## wurtzite AlN with Mg on 16.7% of the cation sites and Ge on 16.7% of the cation sites, stress-free, one quasi-random Al32Mg8Ge8N48 cell
PBEsol results
remark: the same calculation in r2SCAN+rVV10 missed its lab check
thickness coupling coefficient kt²: 6.3 %

## gas-phase reaction SiH3Cl → SiH3 + Cl
a collision-limit estimate on ωB97M(2)//PBE0-D3(BJ) results
remark: not checked against measurements
log10 k∞ (s⁻¹), upper bound, 200 °C: -33.4
log10 k∞ (s⁻¹), upper bound, 300 °C: -24.6
log10 k∞ (s⁻¹), upper bound, 400 °C: -18.5

## amorphous In-Ga-Zn-O (In:Ga:Zn = 3:1:1), O atom (bonded to 1 In and 3 Zn; 3.98 Å from the defect) at interstitial H (charge +1; as a hydroxyl; nearest metals In at 2.6 Å, Zn at 2.7 Å, In at 2.7 Å, Ga at 2.7 Å and In at 2.8 Å)
LAK on r2SCAN geometries results
remark: such values missed their lab check; a learned potential made the glass; the sign means little, as η is near 1
electric quadrupole coupling constant C_Q of the O-17 nucleus: 2.89 MHz

## amorphous In-Ga-Zn oxide (In:Ga:Zn = 2:1:1), O atom (bonded to 3 In and 1 Zn; 3.73 Å from the defect) at an O vacancy holding one H (charge -1; as H on metal; the missing O was bonded to 2 In and 1 Ga; nearest metals In at 1.9 Å, Ga at 2.1 Å, In at 2.3 Å, Zn at 2.7 Å and Zn at 3.2 Å)
r2SCAN results
remark: not checked against measurements; a learned potential made the glass; it may ionize in a larger cell; metals trap two of the electrons, and in HSE06 such forms are almost never as stable as charge +1; without the cell's charged background, about 0.2 eV higher per unit of positive charge; with the core hole its sign may differ
initial-state chemical shift of the O 1s binding energy from its mean in the defect-free film: -0.08 eV
ΔEB(O 1s, initial state) with respect to the same site in the defect-free cell: -0.10 eV

## interfacial C in the Ir(111)/Ta-TaN(0001) coincidence interface (Ta-terminated TaN, WC structure type), one solute atom per 1.02 nm², matched at 16:13 surface cells, rotated by 13.9°, TaN strained by 2.7% and 2.7%
RPBE results
remark: the same calculation in r2SCAN missed its lab check; an idealized interface, with no sites tried inside the TaN; the conductor would break within itself first
solute-induced change in the work of separation per solute atom in the Rice-Wang model, solute on the Ir side after fracture (negative = embrittling): -0.23 eV

## reaction Ir(cyclo[CH2CHCHCHCHCH])(EtCp)* → Ir(EtCp)* + cyclo[CH2CHCHCHCHCH]* on Ir(211)
r2SCAN+rVV10//rev-vdW-DF2 results
remark: the same calculation in rev-vdW-DF2 missed its lab check; close to its periodic image, so may depend on the cell's size; an earlier saddle may be higher
forward barrier Ea,fwd, referenced to the adsorbed reactant: 0.09 eV

## atomic O adsorbed on clean Pd(111), coverage 0.95 per nm²
rev-vdW-DF2 results
remark: the same calculation in r2SCAN+rVV10 missed its lab check
binding energy to the surface (negative if bound): -4.55 eV
adsorption energy relative to ½ O2: -1.47 eV

## dissociative electron attachment to gas-phase HfF3(NH2) yielding HfF2(NH2)⁻ + F
CCSD(T)//ωB97X-D3(BJ) results
remark: not checked against measurements
thermodynamic threshold (T = 0 K): 6.00 eV

## an O vacancy near the interface of amorphous HfO2 on amorphous InGaZn4O7, 1.8 Å into the amorphous InGaZn4O7 from interface 1, total charge +2, reaction: H in the O vacancy + H on a nearby anion → the vacancy + H2
r2SCAN + transition-state theory with a kT/h prefactor results
remark: one path at one site in one model; the reactants have a lower arrangement; not checked against measurements
log₁₀ of the forward reaction rate (s⁻¹) including zero-point energy at 125 °C: 2.1
log₁₀ of the forward reaction rate (s⁻¹) including zero-point energy at 400 °C: 6.7

## reaction Ru(C2H5)Cp(CO)2* → Ru(C2H4)Cp(CO)2* + H* on Ru(10-11)
harmonic transition-state theory on optB88-vdW//rev-vdW-DF2 results
remark: the same calculation in rev-vdW-DF2 missed its lab check on barriers; a ligand is bound by another atom than usual
log10 of the reverse reaction rate per site in s⁻¹ at unit coverages and 300 °C: -9.1

## H abstraction from NH3* by Me-amd* yielding NH2* and HMe-amd* on the (111) surface of rhodium, HMe-amd: N,N'-dimethylacetamidine, Me-amd: N,N'-dimethylacetamidinate
harmonic transition-state theory on r2SCAN+rVV10//rev-vdW-DF2 results
remark: the same calculation in rev-vdW-DF2 missed its lab check on barriers; the slab's lower magnetic state isn't used
base-10 logarithm of the per-site forward rate constant in s⁻¹ at 200 °C and unit coverages: 4.5
base-10 logarithm of the per-site forward rate constant in s⁻¹ at 300 °C and unit coverages: 5.5
base-10 logarithm of the per-site forward rate constant in s⁻¹ at 400 °C and unit coverages: 6.2
log10 of the reverse reaction rate per site in s⁻¹ at unit coverages and 300 °C: 9.2

## gaseous GaMe2(iBu)⁻, doublet, anion of: isobutyldimethylgallium
ωB97X-D3(BJ) results
remark: the ion is at best metastable
Ga partial atomic charge (Hirshfeld): 0.04 e
Hirshfeld partial charge on each Me ligand: -0.33 e
Hirshfeld charge on the isobutyl ligand: -0.36 e
Hirshfeld spin density on Ga: 0.73
Hirshfeld spin population per CH3 ligand: 0.08
Hirshfeld spin population on the isobutyl ligand: 0.09

## gaseous CoF2Cl, name: chlorodifluorocobalt
binary-encounter-Bethe (BEB) theory on Hartree-Fock orbitals with an ωB97M-V threshold results
remark: not checked against measurements; Hartree-Fock's electronic state may differ from DFT's
Maxwellian-averaged ionization rate coefficient at an electron temperature of 2 eV: 4.2e-17 m³/s
Maxwellian-averaged ionization rate coefficient at an electron temperature of 3 eV: 5.4e-16 m³/s
Maxwellian-averaged ionization rate coefficient at an electron temperature of 5 eV: 5.1e-15 m³/s
Maxwellian-averaged ionization rate coefficient at an electron temperature of 10 eV: 3.5e-14 m³/s

## a-InGaZnO4, O atom (bonded to 2 In and 1 Ga; 2.96 Å from the defect) at an O vacancy holding one H (charge -1; as H on metal; the missing O was bonded to 2 In, 1 Ga and 1 Zn; nearest metals In at 1.6 Å, In at 2.0 Å, Zn at 2.2 Å, Ga at 3.3 Å and Ga at 3.4 Å)
LAK on r2SCAN geometries results
remark: such values missed their lab check; a learned potential made the glass; metals trap two of the electrons, and in HSE06 such forms are almost never as stable as charge +1
electric quadrupole coupling constant C_Q of the O-17 nucleus: 5.66 MHz

## tantalum [Im-3m, cubic], under a constant hydrostatic pressure of 4 GPa, in tension along [111], other stresses relaxed, stress and strain counted from the hydrostatic state
r2SCAN results
remark: the structure may change to another form before the highest stress
volume change at 9.4% tensile strain: 2.5 %
volume change at 10% tensile strain: 2.6 %
volume change at 12.5% tensile strain: 3.3 %
volume change at 15% tensile strain: 4.3 %
volume change at 17.5% tensile strain: 5.4 %
volume change at 20% tensile strain: 6.5 %

## bare TiN(100) surface, MoCl5 adsorbed on a full inhibitor layer of HCOOH (bound by HCOOH → CHO2* + ½ H2; 5.6 per nm²), less one molecule per cell,, 1.78 nm² cell
transition-state theory on optB88-vdW//r2SCAN+rVV10 results
remark: not checked against measurements; with estimated vibrations
kB T² d ln k_des/dT for molecular desorption at 400 °C: 2.34 eV
lg(k_des/s⁻¹), molecular desorption, T = 250 °C: -3.3
lg(k_des/s⁻¹), molecular desorption, T = 400 °C: 1.7
lg(k_des/s⁻¹), molecular desorption, T = 550 °C: 4.9

## amorphous In-Ga-Zn oxide (In:Ga:Zn = 4:1:1), O atom (neighbours Ga at 1.81 Å (which has 4 O), Ga at 1.87 Å (4 O), Zn at 1.95 Å (4 O)), defect-free, quenched sample 2, 1 eV broadening, energy scale calibrated to ZnO's measured peak
LAK with a full core hole on r2SCAN geometries results
remark: not checked against measurements; a learned potential made the glass
O K-edge XAS cross section at the maximum of the sole peak: 1.38 Mb

## cleavage of the Si–N bond of the silicon nitride cluster model Si(NH2)2F-NHSiH3 by H3PO4 in aqueous solution, 1 further explicit water, etchant at 1 mol/L, associative path
ωB97M-V/SMD//B3LYP-D4 results
remark: this method missed its lab check
electronic energy of the product complex relative to the isolated reactants: -177.5 kJ mol⁻¹

## clean Co(0001), reaction MoCl5 → MoCl4* + Cl* at a full inhibitor layer of (dimethylamino)trimethylsilane (bound by SiMe3(NMe2) → SiC5H14N* + ½ H2; 2.0 per nm²), 1.47 nm² cell, gas at 10 Pa
transition-state theory on optB88-vdW//r2SCAN+rVV10 results
remark: not checked against measurements; an unconfirmed saddle; the inhibitors move aside, over an unknown barrier; the product can fall back, so it assumes a further step that takes 1 s; with estimated vibrations
log10(r_net / s⁻¹) per site at 250 °C, competing reactions neglected: -2.2
log10(r_net / s⁻¹) per site at 400 °C, competing reactions neglected: -1.7
log10(r_net / s⁻¹) per site at 550 °C, competing reactions neglected: -1.4

## Mg atom inserted into amorphous Al3O3N, charge +2, Fermi level at mid-gap, mean over cells' lowest sites
r2SCAN+rVV10 on r2SCAN geometries results
remark: not checked against measurements; a learned potential made the glass; the glass settled further in some cells
insertion energy relative to bulk Mg: -1.28 eV
dissolution energy with respect to a free Mg atom: -3.10 eV

## the gas-phase reaction WI6 → WI5 + I
a collision-limit estimate on ωB97M-V//PBE0-D3(BJ) results
remark: not checked against measurements; unsure, as CCSD(T) disagrees; at the collision or kT/h limit
log10 k∞ (s⁻¹), upper bound, 200 °C: 13.0
log10 k∞ (s⁻¹), upper bound, 300 °C: 13.1
log10 k∞ (s⁻¹), upper bound, 400 °C: 13.1

## aqueous Si–Ge scission in a Si(GeH3)(OH)2-GeH3 cluster used to model SiGe (H2O as the attacking species, ethylenediamine as the promoter), 3 further explicit waters, etchant at 1 mol/L, associative path
LC-ωPBE-D3(BJ)/SMD//B3LYP-D4 results
remark: this method missed its lab check; ωB97M-V's barriers for Ge and SiGe are far above those from measured etch rates
Gibbs energy of activation at 25 °C taken as the largest increase from the reactants or any preceding minimum: 46.5 kJ mol⁻¹
base-10 logarithm of the per-bond Eyring rate in s⁻¹ at 25 °C and an etchant concentration of 1 mol L⁻¹: 4.7

## IrAl [Pm-3m], Cl trapped at a vacancy of Al, Cl next to 8 Ir and 6 Al
PBEsol on rescaled r2SCAN geometries results
remark: not checked against measurements; the real crystal is probably full of vacancies, unlike this ideal one; the small cell strains the interstitial, raising its energy
binding energy of interstitial chlorine to the vacancy excluding ZPE (positive for attraction): 4.28 eV
trapping energy of interstitial chlorine at the vacancy (positive if trapping is favourable, including r2SCAN zero-point energy): 4.32 eV

## gas-phase electron-impact dissociative ionization GaF3 + e⁻ → F⁺ + GaF2 + 2e⁻
PBE0-D3(BJ)//ωB97X-D3(BJ) results
remark: not checked against measurements
thermodynamic threshold (T = 0 K): 22.38 eV